## Pt-Ni-Al compound PtNi2Al3 (Pmmm, No. 47), silicon substituting for aluminum (Si_Al) (next to 6 Al, 6 Ni and 2 Pt), on 1 of 12 sublattice sites
HSE06 results
substitution energy E_sub: 0.67 eV

## Pt3PdTe5Se3 (R3, No. 146)
r2SCAN results
ρ_calc: 9.524 g/cm^3
average nearest-neighbor distance: 2.652 Å
a-axis lattice constant: 9.269 Å
lattice parameter c: 11.01 Å
average distance from Se to its 4 nearest neighbors: 2.710 Å
average distance from Te to its 4 nearest neighbors: 2.770 Å

## silver sulfide (Ag2S3) (Fdd2, No. 43), (100) surface, slab thickness = 12.0 Å
HISS results
ionisation energy: 6.44 eV

## gallium monosulfide (C2/m, No. 12)
LDA results
harmonic average of the effective mass of holes over crystal directions: 0.660 mₑ

## SnCdSiO5 (C2/c, No. 15)
HLE17 results
calculated largest gap near EF: 3.217 eV
calculated occupied-unoccupied gap: 3.217 eV

## Pt-Cu compound Pt4Cu5 (I4/mmm, No. 139), (001) surface, slab thickness = 3.8 Å
r²SCAN+SOC results
work function: 5.20 eV

## YFe4Sn6 (I-42m), (001) surface, 14.1 Å film
BEEF-vdW results
remark: doubtful: it includes the strain energy of another functional's geometry
E_surf: 0.77 J/m2

## tin germanide (Sn5Ge7) (P2, No. 3), indium substituting for germanium (In_Ge) (site 4 of 4), on 1 of 14 sublattice sites
optB88-vdW results
remark: doubtful: it includes the strain energy of another functional's geometry
substitution energy E_sub: 0.34 eV

## calcium iridium boride (Ca2IrB) (R3m, No. 160), carbon substituting for boron (C_B), on 1 of 13 sublattice sites
r2SCAN results
a-axis lattice constant: 3.643 Å
lattice parameter c: 23.40 Å
average bond length at the dopant site (3 nearest neighbors): 2.059 Å
change in average atomic volume: -0.805 %

## In7AsSb6 (R3m)
WC results
near-Fermi-level density of states (DOS, window half-width ≈ 0.4 eV): 0.072 states/eV per atom

## cesium potassium silver antimonide (Cs3K2AgSb2) (R-3m, No. 166), (11-20) surface, slab thickness = 9.3 Å
LDA results
remark: doubtful: it includes the strain energy of another functional's geometry
E_surf: 0.37 J/m2

## Ta-Nb-Sn compound TaNbSn (I4mm, No. 107)
r²SCAN+SOC results
near-Fermi-level density of states (DOS, window half-width ≈ 0.2 eV): 0.414 states/eV per atom
⟨vF⟩: 4.694 10⁵ m/s